Simulation summary

1. Zr3Te2S4 (P3m1): r²SCAN+rVV10 V/N 25.5 Å³/atom
2. Cs4BaI6 (R-3c), (01-12) surface: DFT (r2SCAN) surface energy 0.14 J m⁻²
3. ErGe7Rh3 (#167): DFT (r2SCAN) minimum site-exchange energy of two unlike atoms 2.06 eV
4. BaTaO3 (Pm-3m), (210) surface: DFT (r2SCAN) surface energy 1.32 J m⁻²
5. sodium orthovanadate (#31): r²SCAN+rVV10 net magnetic moment μ 0.00 μB per atom
6. CaPtSi (#198), (2 1 1) face: DFT (r2SCAN) surface energy 1.26 J m⁻²
7. Bi16MoNi7O48 (#12): r²SCAN+U ρ 8.29 g/cm³, ΔE vs. competing phases 43 meV per atom, electronic density of states at the Fermi level N(EF) 0.06 per eV per atom
8. cobaltkieserite (CoSO4·H2O), neutral oxygen vacancy (V_{O}): r²SCAN+U vacancy-induced change in total magnetic moment 0.00 μB
9. MnPt2 (#141): DFT (r2SCAN) formation energy from the elements -0.60 eV per atom
10. In15O40Pb8Sb (#8), (2 2 -1) face: DFT (r2SCAN) surface energy 0.69 J m⁻²
11. Ca16CuO32Si7 (#1): DFT (r2SCAN) formation energy from the elements -3.13 eV per atom
12. AlAsGa2Se3 (#8), (0 0 1) face: DFT (r2SCAN) surface energy 0.50 J m⁻²
13. BaSi(PO4)2 (C2/m): r²SCAN+rVV10 incompressibility 92 GPa
14. CeNi2Si3 (#139): DFT (r2SCAN) equilibrium crystal shape (ECS) elongation 1.19, flatness of the equilibrium crystal shape 1, average surface energy of the equilibrium crystal shape 1.61 J m⁻², E_f of a 5 nm nanoparticle -0.473 eV per atom, equilibrium morphology sphericity 0.94
15. HfMnTa (#74): DFT (r2SCAN) (remark: the magnetic order is undecided) max. atomic moment 2.09 μB, μ0M 0.15 T, magnitude of the spin polarisation P at the Fermi energy 12 %, E(lowest non-FM order) − E(FM) 2 meV per magnetic atom
16. Cl9Cs3Hg2Mn (#166): r²SCAN+rVV10 incompressibility 22 GPa
17. Ta4NiB (P4/nbm), (112) surface, no spin: DFT (r2SCAN) surface energy 2.98 J m⁻²
18. Ga2InN3 (#36): hybrid DFT (HSE06) theoretical smallest direct band-gap energy Eg,dir 2.19 eV, ρ 6.52 g/cm³, ΔE vs. competing phases 38 meV per atom
19. Hf3N2Zr (#194): DFT (r2SCAN) net magnetic moment μ 0.00 μB per atom
20. Mg3PtAl3Ge2 (P-62m): DFT (r2SCAN) minimum site-exchange energy of two unlike atoms 1.01 eV
21. Al4Li3Ni2 (#164), (0001) face, ISPIN = 1: DFT (r2SCAN) E_vac − EF 2.58 eV
22. Cd4S3Te (#121): DFT (r2SCAN) net magnetic moment μ 0.00 μB per atom
23. AsIn4P3 (#38): hybrid DFT (HSE06) theoretical smallest direct band-gap energy Eg,dir 1.05 eV, theoretical Eg (with SOC) 0.99 eV, ρ 4.94 g/cm³, ΔE vs. competing phases 6 meV per atom
24. Pt8Tc (#139): DFT (r2SCAN) formation energy from the elements -0.08 eV per atom